Calculated properties

Task: estimate the r²SCAN+U result for tetragonal Ba1 Fe2 O6 Sr1 (space group P4/mmm).
Answer: calculated band gap 0.00 eV

Task: estimate the HSE result for monoclinic N4 Na2 Ti1 U1 (space group P2/m).
Answer: calculated band gap 1.73 eV

Q: What does r²SCAN give for hexagonal Ge3 Mn2 Sc3 (space group P6₃/mcm)?
A: The calculated band gap is 0.00 eV.

Task: estimate the HSE result for Ce2PmHoN4 (space group P2/m) (remark: 4f levels left out).
Answer: calculated band gap 0.00 eV

Task: estimate the HSE result for CdBeS2 (space group Pmc21).
Answer: calculated band gap 3.25 eV

Q: What does r²SCAN+rVV10 give for monoclinic Cd1 H1 O1 (space group C2/m)?
A: The calculated band gap is 0.69 eV.

Task: estimate the r²SCAN result for LaAmZr2O7 (space group Imma).
Answer: calculated band gap 0.72 eV

Q: What does HSE give for Ba10CuZn4W5O30 (space group C2/m)?
A: The calculated band gap is 3.44 eV.

Q: What does r²SCAN give for tetragonal Ba1 O12 P4 Tl2 (space group I4̄)?
A: The calculated band gap is 4.84 eV.

Task: estimate the GW (G0W0@r²SCAN) result for Pb4Zr3TiO12 (space group Cm).
Answer: calculated band gap 4.38 eV

Task: estimate the HSE result for trigonal Ag1 Mo1 O6 Te1 (space group P3̄1c).
Answer: calculated band gap 1.67 eV

Task: estimate the HSE result for Ba3PdAs2 (space group Pnma).
Answer: calculated band gap 0.79 eV

Task: estimate the HSE result for tetragonal Fe1 Pt2 Zn1 (space group I4/mmm).
Answer: calculated band gap 0.00 eV

Q: What does r²SCAN give for tetragonal Hf4 Nb1 Sn3 (space group I4/mcm)?
A: The calculated band gap is 0.00 eV.

Q: What does HSE give for orthorhombic Ag1 As2 Cs1 Si1 (space group Cmme)?
A: The calculated band gap is 1.10 eV.

Q: What does HSE give for rhombohedral Al1 O6 Y3 (space group R3̄)?
A: The calculated band gap is 6.37 eV.

Task: estimate the HSE result for monoclinic Pm1 Rb3 Tb2 Te6 (space group C2/m) (remark: 4f levels left out).
Answer: calculated band gap 1.92 eV

Task: estimate the HSE result for monoclinic NaBrO₄·H₂O (space group C2/c).
Answer: calculated band gap 5.67 eV

Q: What does HSE give for triclinic F12 Hg1 Sb2 (space group P1̄)?
A: The calculated band gap is 5.25 eV.

Task: estimate the HSE result for monoclinic I2 Pa1 Te2 (space group C2/m).
Answer: calculated band gap 1.15 eV

Task: estimate the r²SCAN result for orthorhombic Pt2 Sc1 Y1 (space group Amm2).
Answer: calculated band gap 0.00 eV

Task: estimate the HSE result for monoclinic Ac1 Na1 Sr2 Te4 (space group P2/m).
Answer: calculated band gap 1.83 eV

As measured, SiO2 (phase not stated) has a band gap of 9.0 eV (indirect).
Q: What does r²SCAN give for orthorhombic silicon(IV) oxide (SiO₂) (space group Ima2)?
A: The calculated band gap is 6.45 eV.

Q: What does r²SCAN give for tetragonal Fe1 Mn2 Rh3 (space group P4/mmm)?
A: The calculated band gap is 0.00 eV.

Task: estimate the HSE result for trigonal Co1 La6 S14 Sn2 (space group P3).
Answer: calculated band gap 3.03 eV

Q: What does HSE give for tetragonal thallium(I) metaborate (TlBO₂) (space group P4₁)?
A: The calculated band gap is 3.79 eV.

Task: estimate the HSE result for orthorhombic Ag2 Cr1 Te4 (space group Imma).
Answer: calculated band gap 0.00 eV

Q: What does r²SCAN+U give for tetragonal F8 Li2 V1 Yb1 (space group I4̄)?
A: The calculated band gap is 0.49 eV.

Task: estimate the HSE result for orthorhombic Ni2 Rh5 V1 (space group Fmm2).
Answer: calculated band gap 0.00 eV

Q: What does r²SCAN give for monoclinic Au1 La1 Ni1 (space group C2/m)?
A: The calculated band gap is 0.00 eV.

Q: What does HSE give for orthorhombic Am1 Fr1 I3 (space group Cmcm)?
A: The calculated band gap is 2.10 eV.

Experiment gives SrGa2S4 (orthorhombic, Fddd) a band gap of 4.4 eV.
Q: What does HSE give for orthorhombic strontium gallium sulfide (SrGa₂S₄) (space group Cccm)?
A: The calculated band gap is 3.86 eV.